Simulation summary

With r2SCAN+rVV10, we obtain for Rb2MnSeS2 [C2/m] an average volume of rubidium atoms by Bader partitioning of 28.4 Å3, an average volume of manganese atoms by Bader partitioning of 11.6 Å3, an average volume of selenium atoms by Bader partitioning of 40.9 Å3 and an average volume of sulfur atoms by Bader partitioning of 34.8 Å3. Calculations on FeTa₂F₁₂ [#2] with r2SCAN+U+rVV10 yield an iron 3d occupation number per atom of 6.1, a VBM-referenced center of mass of the occupied Fe 3d partial DOS of -3.24 eV, a tantalum 5d occupation number per atom of 2.0, a VBM-referenced center of mass of the occupied Ta 5d partial DOS of -6.69 eV, a fluorine 2p occupation number per atom of 5.5 and a VBM-referenced center of mass of the occupied F 2p partial DOS of -5.30 eV. Calculations on In₂WO₆ [#58] with r²SCAN yield a calculated smallest direct gap of 2.89 eV and a calculated SOC-corrected band gap of 2.84 eV. With r²SCAN, we obtain for CaLa₄Y₄ [#2] a minimum calcium–yttrium bond distance d_min of 3.51 Å, a shortest Y–Y distance of 3.51 Å, a minimum lanthanum–yttrium bond distance d_min of 3.52 Å and a shortest La–La distance of 3.55 Å. With r²SCAN, we obtain for Ca₅Cu₂Ag [#140] an avg. Bader charge (Ca) of 1.23 e, an avg. Bader charge (Cu) of -1.76 e and an avg. Bader charge (Ag) of -2.60 e. Calculations on AuSc6Se5 [C2/m] with r²SCAN yield a N(E_F) of 0.33 per eV per atom. With r2SCAN+rVV10, we obtain for SrSnP [P4/nmm] a plasma frequency of 4.15 eV, an rms band velocity at the Fermi level of 8.17 ×10⁵ m/s, a figure of merit ρ_0λ of 26.4 ×10⁻¹⁶ Ω m², a smallest intraband plasma frequency of 1.85 eV, a plasma frequency along the direction where it is highest of 4.91 eV and a product of bulk resistivity and mean free path (ρ_0λ) along the optimal axis of 19.8 ×10⁻¹⁶ Ω m². Calculations on Ba₃Sr₂Au₄ [#12] with r²SCAN yield a real part of the dielectric constant at a wavelength of 633 nm of -9.1 and an ε_2 at 633 nm of 8.1.